r2SCAN predicts that Gd2MgGe2 (P4/mbm) has a color coordinate L* of 74, a colour parameter a* of -1, a b* of 2 and a C* of 2.
r2SCAN predicts that Zr$_6$RhGe$_2$ (P$\bar{6}$2m, no. 189) has a color coordinate L* of 78, a colour parameter a* of -3, a b* of 3 and a C* of 4.
r2SCAN predicts that Pd5AuGe (P4/mmm) has a color coordinate L* of 79, a colour parameter a* of 3, a b* of 5 and a C* of 6.
r2SCAN gives Ag$_2$Au$_3$In (Pmmn, no. 59) a color coordinate L* of 92, a colour parameter a* of -4, a b* of 18 and a C* of 18.
r2SCAN gives K$_3$Ag$_2$MgF$_9$ (P4/mmm, no. 123) a color coordinate L* of 76, a colour parameter a* of -2, a b* of 94 and a C* of 94.
r2SCAN gives La2Pt4AuSb3 (P-4m2) a color coordinate L* of 75, a colour parameter a* of -1, a b* of 3 and a C* of 3.
r2SCAN predicts that Ca$_4$Ni$_3$In$_{16}$ (P4/mmm, no. 123) has a color coordinate L* of 87, a colour parameter a* of 1, a b* of 1 and a C* of 1.
r2SCAN gives Sr$_2$AuGa$_4$Al$_3$ (P$\bar{4}$m2, no. 115) a color coordinate L* of 80, a colour parameter a* of -3, a b* of -3 and a C* of 4.
r2SCAN gives SrGa (Pnma, no. 62) a color coordinate L* of 75, a colour parameter a* of -3, a b* of 7 and a C* of 8.
r2SCAN predicts that Pt$_5$SiBi (P4/mmm, no. 123) has a color coordinate L* of 83, a colour parameter a* of -3, a b* of 0.00 and a C* of 3.
r2SCAN predicts that Hf$_2$Ga (I4/mcm, no. 140) has a color coordinate L* of 70, a colour parameter a* of 5, a b* of -5 and a C* of 7.
r2SCAN+rVV10 predicts that CaGa$_2$Sb$_2$ (P6$_3$/mmc, no. 194) has a color coordinate L* of 75, a colour parameter a* of -1, a b* of -6 and a C* of 6.
r2SCAN predicts that ScAl2 (Cmmm) has a color coordinate L* of 80, a colour parameter a* of 3, a b* of 2 and a C* of 3.
r2SCAN predicts that Ca6Mg5Ga (Immm) has a color coordinate L* of 83, a colour parameter a* of -3, a b* of 3 and a C* of 5.
r2SCAN+rVV10 predicts that Sn$_5$PSe$_4$ (I4/mmm, no. 139) has a color coordinate L* of 85, a colour parameter a* of -2, a b* of -2 and a C* of 3.
r2SCAN+rVV10 gives Sr$_4$ZnGa (P4/mmm, no. 123) a color coordinate L* of 84, a colour parameter a* of -4, a b* of 15 and a C* of 16.
r2SCAN predicts that Ba$_2$AgO$_2$F$_2$ (I4/mmm, no. 139) has a color coordinate L* of 36, a colour parameter a* of 24, a b* of 17 and a C* of 29.
r2SCAN+rVV10 predicts that LaYAu$_2$Bi$_4$ (P4mm, no. 99) has a color coordinate L* of 83, a colour parameter a* of -1, a b* of 2 and a C* of 2.
r2SCAN predicts that YScRh (P2$_1$/m, no. 11) has a color coordinate L* of 72, a colour parameter a* of 5, a b* of -4 and a C* of 6.
r2SCAN predicts that BaPd$_3$Si$_2$ (P6/mmm, no. 191) has a color coordinate L* of 75, a colour parameter a* of -3, a b* of 14 and a C* of 14.
r2SCAN gives HfIn (C2/m, no. 12) a color coordinate L* of 79, a colour parameter a* of 1, a b* of 1 and a C* of 1.
r2SCAN gives Ti2AlC MAX phase (P63/mmc) a color coordinate L* of 72, a colour parameter a* of 1, a b* of -3 and a C* of 4.
r2SCAN predicts that Zn11In (I41/amd) has a color coordinate L* of 93, a colour parameter a* of 0.00, a b* of 0.00 and a C* of 0.00.
r2SCAN gives PdAu4Sn (C2/m) a color coordinate L* of 82, a colour parameter a* of 1, a b* of 3 and a C* of 3.